Computed values

Q: What does r2SCAN give for Mg6Se5Te (space group P3m1)?
A: The lowest zone-center optical phonon frequency (negative if imaginary) is 29.09 cm^-1, the relative permittivity εr (electronic contribution, averaged over directions) is 4.393 and the static refractive index n(0) averaged over directions is 2.096.

Task: estimate the PBE+D3(BJ) result for MoSSe (space group P-6m2) (+6.75% shear strain between [11-20] and [1-100]).
Answer: lowest zone-center optical phonon frequency (negative if imaginary) 31.09 cm^-1

Q: What does PBEsol give for Hg2SSe (space group P3m1)?
A: The lowest zone-center optical phonon frequency (negative if imaginary) is 21.10 cm^-1.

Task: estimate the PBE result for WTaCAl (space group R3m).
Answer: lowest zone-center optical phonon frequency (negative if imaginary) 120.7 cm^-1

Q: What does PET-MAD-S 1.6 (machine-learned potential) give for SrYIr4C4 (space group F222)?
A: The lowest zone-center optical phonon frequency (negative if imaginary) is -89.49 cm^-1.

Q: What does PET-OMAD-S (machine-learned potential) give for rh-indium oxide (+2% biaxial strain in (0001), no Poisson relaxation)?
A: The lowest zone-center optical phonon frequency (negative if imaginary) is 116.1 cm^-1.

Task: estimate the PET-MAD-S 1.6 (machine-learned potential) result for MoSi2C3 (space group P3m1).
Answer: lowest zone-center optical phonon frequency (negative if imaginary) 142.9 cm^-1

Task: estimate the PET-OMat-S+D3(BJ) (machine-learned potential) result for MoV2WO10 (space group P-4).
Answer: lowest zone-center optical phonon frequency (negative if imaginary) 96.98 cm^-1

Q: What does MACE-MPA-0 (machine-learned potential) give for a sheet of TlI?
A: The lowest zone-center optical phonon frequency (negative if imaginary) is 23.46 cm^-1.

Q: What does PET-MAD-S 1.6 (machine-learned potential) give for MoZrN2 (space group P-6m2)?
A: The lowest zone-center optical phonon frequency (negative if imaginary) is 148.6 cm^-1.

Task: estimate the PET-OMat-S (machine-learned potential) result for Al3Ga2Sb3As2 (space group R3m).
Answer: lowest zone-center optical phonon frequency (negative if imaginary) 36.61 cm^-1

Q: What does MACE-MPA-0 (machine-learned potential) give for Au3Na4 (space group Cmmm)?
A: The lowest zone-center optical phonon frequency (negative if imaginary) is 21.29 cm^-1.